Crystal; System; Theory; Remark; Result
amorphous Si3N4 surface with 4.3 NH2 nm⁻² and 4.3 NH nm⁻²; reaction N-H* + HfCp2Me2 → N-Hf(C5H5)Me2* + CpH (HfCp2Me2 = bis(cyclopentadienyl)dimethylhafnium), in-plane cell area 1.16 nm²; ωB97M-V//r²SCAN+rVV10; "r2SCAN+rVV10 missed its lab check on barriers; an approximate top, which may be no true saddle; its edge-sharing tetrahedra may be unusually reactive; one patch of a glass that a learned potential made; the slab has a lower form"; "activation barrier (from the adsorbed state) 2.23 eV; transition-state energy (relative to the separated reactants) 1.25 eV"
amorphous phase of In-Ga-Zn-O with 4:2:3 cation stoichiometry; "In atom (bonded to 6 O; 3.06 Å from the defect) at interstitial H (charge -1; as H on metal; nearest metals In at 1.7 Å, In at 2.1 Å, Zn at 2.9 Å, Ga at 3.0 Å and In at 3.1 Å)"; r²SCAN; "such values missed their lab check, which had only other elements; a learned potential made the glass; usually not the lowest form at this charge"; "quadrupole coupling C_Q of ¹¹⁵In 74 MHz; field-gradient asymmetry η 0.69"
interstitial H at the coincidence interface of Pnma NiSi(010) with two sheets of graphene; area per solute 1.13 nm², commensurate at 4:21 surface cells, twist angle of 12.6°, in-plane strains of 2.4% and 1% in the graphene; rev-vdW-DF2; "not checked against measurements; an idealized interface, with no sites tried inside the graphene"; segregation energy from an interstitial site in bulk NiSi (negative if bound) (most stable site) -1.47 eV
gas-phase dissociative electron attachment e⁻ + NEt → H2CN + CH3⁻; parent molecule: ethylnitrene; r²SCAN-D4//ωB97X-D3(BJ); not checked against measurements; thermochemical threshold energy at 0 K 1.00 eV